Formula	Space group	System	Functional	E_form [eV per atom]	measured
BiAsBr5Cl	P-1	-	PBE+D3	-0.63	-
Mn₂ReO₆	P4₂/mnm	-	r2SCAN+rVV10	-1.96	-
Mo₃SeI₄	C2/m	-	DFT-r2SCAN	-0.50	-
Sc₃Ni	P6₃22	-	DFT-PBE	-0.10	-
Pd₂PtCu	P4/mmm	-	DFT-r2SCAN	-0.09	-
ScOsIr₂	P4/mmm	-	DFT-r2SCAN	-0.40	-
ThIn	Cmcm	-	DFT-r2SCAN	-0.39	-
Lu₂AgNbO₆	R3	-	DFT-HSE06	-2.80	-
AgAuF₅	P-1	-	DFT-r2SCAN	-1.26	-
Ni₂O₂(OH)	Cmc2₁	-	r2SCAN+U	-1.07	-
Cd₃GaSb₃	P2₁/c	-	r2SCAN+rVV10	-0.05	-
ThTaN₃	Pm-3m	-	r2SCAN+rVV10	-1.56	-
LuBiO2Cl2	P4mm	-	r2SCAN+rVV10	-2.45	-
PbBiTh₄N₄	P-3m1	-	r2SCAN+rVV10	-1.59	-
CuAlSnSe₄	I-4	-	HSEsol	-0.63	-
V3Al	Pm-3n	no spin	DFT-r2SCAN	-0.16	-
TeO₂	P2₁	-	DFT-HSE06	-0.91	TeO2 (P41212): formation enthalpy -77.69 kcal/mol (298 K)
spinel GeSi₂N₄	-	-	DFT-PBE	-0.63	-
TmOI	P4/nmm	-	DFT-PBE	-2.74	-
ScTc	Pm-3m	-	DFT-r2SCAN	-0.02	-
NbNiBe₄	Cmmm	-	DFT-r2SCAN	-0.27	-
B2 LaMg	-	no spin	DFT-r2SCAN	-0.12	LaMg (Pm-3m): formation enthalpy -5.7 kcal/mol, or -0.124 eV/atom (298 K)
LaPd₂As₂	P4/mmm	-	DFT-r2SCAN	-0.94	-
HgVCl₃	Cmcm	-	r2SCAN+U+rVV10	-1.08	-
Ta₂NbWCo₂	Fmm2	-	DFT-r2SCAN	-0.08	-
Pd₅Sn₃	P6₃/mcm	-	DFT-r2SCAN	-0.43	-
KNaMn₄P₄	P4/mmm	-	DFT-r2SCAN	-0.66	-
CaNi(CO₃)₂	R-3	-	r2SCAN+U	-2.01	-
NbVNi	R-3m	-	DFT-r2SCAN	-0.18	-
EuZnSiS₄	Ama2	-	DFT-PBE	-1.15	-
CsRbCr₂Br₆	P4/mmm	-	r2SCAN+rVV10	-1.44	-
GdBeSi	I4₁md	-	DFT-r2SCAN	-0.64	-